DFT results

| crystal | symmetry | system | theory | result |
|---|---|---|---|---|
| NiCu2SiO4 | #10 | temperature: 300 | Boltzmann equation in r²SCAN+U | mean relative phonon linewidth at 300 K (BTE, r2SCAN+U) 1.33 %; proportion of κ_lat due to intermode phonon tunnelling at 300 K (Boltzmann transport, r²SCAN+U) 0.83 % |
| Cr9C7N2 | #187 | spin-orbit: if heavy | DFT (r2SCAN) | electrical resistivity of a square nanowire 8 nm wide at 300 K (r2SCAN, with any SOC correction) 12.8 uOhm cm |
| Be4MgSe5 | #82 | - | DFT (r2SCAN) | modulus of rigidity 43 GPa; modulus of elasticity 107 GPa |
| B7O6N3 | Cm | - | r²SCAN+rVV10 | modulus of rigidity 65 GPa; modulus of elasticity 157 GPa |